At the DD-PBE0 on HSE06 geometries level, a complex of Zn at the Al position and Li at the Al position in wurtzite AlN [P63mc] (charge -1, spin 1, about Cs symmetry, nucleus: Al with 4 N at 1.86 to 1.91 Å, 4.63 Å from the atom with the most spin, mean of 4 alike) shows a quadrupole coupling constant C_Q(²⁷Al) of 4.77 MHz and a N↑ − N↓ in the atom's Voronoi cell of -0.001 electrons.
According to HSE06-D3(BJ)//r²SCAN+rVV10, the reaction Zr-O-H* + Sn(NMe2)4 → Zr-O-Sn(NMe2)3* + HNMe2 (next cycle's ligand exchange; following O-H* + ZrCl4 → O-ZrCl3* + HCl and then O-ZrCl3* + H2O → O-ZrCl2(OH)* + HCl and then O-ZrCl2(OH)* + H2O → O-ZrCl(OH)2* + HCl and then O-ZrCl(OH)2* + H2O → O-Zr(OH)3* + HCl; the grafted Zr is bonded to one O and one OH of the surface) on low-cristobalite SiO2(101) carrying 4.9 single (Q³) SiOH groups per 100 Å² (A_cell = 1.63 nm²) has a vacuum-referenced LUMO level of the slab after the step and desorption of any gaseous product of -1.41 eV.
At the PBEsol on r²SCAN geometries level, La at the Si position in Ni2Si [Pnma] (element-rich limits at μ_i = μ_i(pure element) or where a vacancy formation energy reaches zero, other compounds neglected) (remark: not checked against measurements) shows a solution energy of La under Ni-rich conditions, relative to bulk La of 1.76 eV and a solution energy of La under Si-rich conditions, relative to bulk La of 3.64 eV.
According to rev-vdW-DF2, a 6-atom Au cluster on the β-Si3N4(10-10) surface terminated by 4.5 NH2 and 4.5 NH per nm² (adsorbed without reacting with the surface) (remark: the same calculation in r2SCAN+rVV10 missed its lab check) has an E(heaped or upright) − E(flat-lying) of 0.17 eV.